Calculated properties

Q: What does DD-RSH-CAM give for scandium-site phosphorus in Al₇N₈Sc in Cm (an ordered alloy)?
A: The closest phosphorus–nitrogen distance, charge state +2 is 1.68 Å, the off-centre displacement of the P atom at charge +2 is 0.05 Å, the closest phosphorus–nitrogen distance, charge state 0 is 1.75 Å and the off-centre displacement of the P atom at charge 0 is 0.05 Å.

Task: estimate the HSE06 result for interstitial P in β-Si3N4 in P63/m.
Answer: closest phosphorus–nitrogen distance, charge state +2 1.91 Å, closest phosphorus–nitrogen distance, charge state +1 1.88 Å, closest phosphorus–nitrogen distance, charge state 0 1.90 Å, closest phosphorus–nitrogen distance, charge state -1 1.99 Å and closest phosphorus–silicon distance, charge state -3 2.27 Å

Task: estimate the HSE06 result for nitrogen-site phosphorus in wurtzite AlN in P6₃mc (remark: this charge state isn't settled).
Answer: closest phosphorus–nitrogen distance, charge state +6 1.71 Å, off-centre displacement of the P atom at charge +6 1.63 Å, closest phosphorus–nitrogen distance, charge state +2 1.90 Å, off-centre displacement of the P atom at charge +2 0.45 Å, closest phosphorus–aluminum distance, charge state +1 2.21 Å and off-centre displacement of the P atom at charge +1 0.02 Å